When Os2O3Br4 in Pmmm is calculated with r2SCAN+rVV10, the heat of formation is -0.6 eV atom⁻¹.

When V7Fe17Ga4Al4 in I4mm is calculated with r2SCAN, the heat of formation is -0.2 eV atom⁻¹.

When Fe25Ti11Ge12 in P4/mmm is calculated with r2SCAN, the heat of formation is -0.2 eV atom⁻¹.

When RuLa3N5 in Pnma is calculated with r2SCAN+rVV10, the heat of formation is -1.0 eV atom⁻¹.

When Tl3AsSe3 in P2_13 is calculated with r2SCAN+rVV10, the heat of formation is -0.4 eV atom⁻¹.

When ordered Cd0.5Zn0.5As in Pca2_1 is calculated with r2SCAN+rVV10, the heat of formation is -0.1 eV atom⁻¹.

When AlZnCuAgS4 in I-4 is calculated with r2SCAN+rVV10, the heat of formation is -0.7 eV atom⁻¹.

We ran r2SCAN+rVV10 on Li2PdH6 in Fm-3m and found that its heat of formation is -0.2 eV atom⁻¹.

We ran r2SCAN on HfPtO4 in Pmn2_1 and found that its heat of formation is -2.2 eV atom⁻¹.

When SnBaGeSbAs in Pmm2 is calculated with HSE06, the heat of formation is -0.5 eV atom⁻¹.

When CoBe4CuO6 in R3m is calculated with r2SCAN+U, the heat of formation is -2.4 eV atom⁻¹.

We ran PBEsol on BaLaSe2 in R-3m and found that its heat of formation is -2.0 eV atom⁻¹.